ωB97M-V//ωB97X-D3(BJ) predicts that the gas-phase protolysis Ir(acac)(CO)2 + N2H4 → Ir(NH2NH)(CO)2 + Hacac (Hacac: acetylacetone (enol), acac: acetylacetonate) (remark: this method missed its lab check on activation energies) has an activation enthalpy at 298 K relative to the separated reactants on the singlet surface of 84.7 kJ/mol.
CCSD(T)//PBE0-D3(BJ) predicts that the gas-phase reaction GaCl2(OtBu) → GaCl2(OH) + Me2C=CH2 (remark: not checked against measurements) has a ΔH‡ (298 K), one step of 232.9 kJ/mol.
CCSD(T)//PBE0-D3(BJ) predicts that the gas-phase reaction SbH2(vinyl) → SbH + C2H4 (remark: not checked against measurements; the products need a change of spin) has a ΔH‡ (298 K), one step of 139.2 kJ/mol.
ωB97M(2)//PBE0-D3(BJ) predicts that the gas-phase reaction Rh(C5Me5)(CO)2 + NH3 → Rh(NH2)(CO)2 + C5Me5H (remark: not checked against measurements; the saddle lies below the separated products; the barrier from the reactants' complex may be much higher) has a single-step enthalpy barrier at 298 K from separated reactants of 158.4 kJ/mol.
PBE0-D3(BJ)//ωB97X-D3(BJ) predicts that the gas-phase protolysis TiBr4 + (CH3)3CNH2 → Ti((CH3)3CNH)Br3 + HBr (remark: the same calculation in ωB97M-V missed its lab check on activation energies) has an activation enthalpy at 298 K relative to the separated reactants on the singlet surface of 37.8 kJ/mol.
CCSD(T)//PBE0-D3(BJ) gives the gas-phase reaction Al(OtBu)3 + NH3 → Al(NH2)(OtBu)2 + tBuOH (remark: not checked against measurements; the saddle lies below the separated products; the reactants first form a complex; the barrier from the reactants' complex may be much higher) a single-step enthalpy barrier at 298 K from separated reactants of -31.8 kJ/mol.
PBE0-D3(BJ)//ωB97X-D3(BJ) gives the gas-phase reaction Si(CH3)3(OCH3) + Si(NH2)(OSiH3)3 → Si(CH3)3(NHSi(OSiH3)3) + CH3OH (second reactant: a molecular model of an amino group on oxide; surface modeled: silicon oxynitride) (remark: not checked against measurements) an activation enthalpy at 298 K relative to the separated reactants on the singlet surface of 128.7 kJ/mol.
PBE0-D3(BJ)//ωB97X-D3(BJ) predicts that the gas-phase reaction MoOF4 + SiCl(OSiH3)3 → MoOClF3 + SiF(OSiH3)3 (second reactant: a molecular model of a chloride; surface modeled: silica) (remark: not checked against measurements) has an activation enthalpy at 298 K relative to the separated reactants on the singlet surface of 59.1 kJ/mol.